{"compound": "Ba4O3", "space_group": "P-43m", "system": "+3.6% biaxial strain in the (111) plane, other dimensions held", "method": "r2SCAN", "E_strained − E_unstrained [meV per atom]": 19.07, "average of the two in-plane principal stresses (tension taken as positive) [GPa]": 2.477}
{"compound": "rocksalt CsF", "space_group": "Fm-3m", "system": "(001)-plane biaxial strain: +2.25%, cell clamped out of plane", "method": "PET-MAD-S 1.6 (machine-learned potential)", "E_strained − E_unstrained [meV per atom]": 4.777, "average of the two in-plane principal stresses (tension taken as positive) [GPa]": 1.159}
{"compound": "BaS3", "space_group": "P-421m", "system": "+1.5% biaxial strain parallel to (001)", "method": "r2SCAN", "E_strained − E_unstrained [meV per atom]": 2.690, "average of the two in-plane principal stresses (tension taken as positive) [GPa]": 1.228}
{"compound": "LaScIn2O6", "space_group": "R-3", "system": "+1.6% strain along [11-20], no Poisson relaxation", "method": "r2SCAN+rVV10", "E_strained − E_unstrained [meV per atom]": 2.863, "σ (uniaxial, tension positive) [GPa]": 3.783}
{"compound": "InGaZnO4", "space_group": "R3m", "system": "-2% biaxial strain parallel to (11-20)", "method": "MACE-MPA-0 (machine-learned potential)", "E_strained − E_unstrained [meV per atom]": 6.558, "average of the two in-plane principal stresses (tension taken as positive) [GPa]": -4.247}
{"compound": "Ge5Si3", "space_group": "Cm", "system": "-1% biaxial strain parallel to (010)", "method": "Tersoff (force field)", "E_strained − E_unstrained [meV per atom]": 2.556, "average of the two in-plane principal stresses (tension taken as positive) [GPa]": -1.938}
{"compound": "HfMoSi2C4", "space_group": "P3m1", "system": "+2% biaxial strain parallel to (0001)", "method": "r2SCAN", "E_strained − E_unstrained [meV per atom]": 12.09, "average of the two in-plane principal stresses (tension taken as positive) [GPa]": 7.522}
{"compound": "stannite Cu2HgSnSe4", "system": "shear strain of +3% between the [001] and [110] directions", "method": "PBEsol", "E_strained − E_unstrained [meV per atom]": 2.039, "shear stress τ [GPa]": 0.893}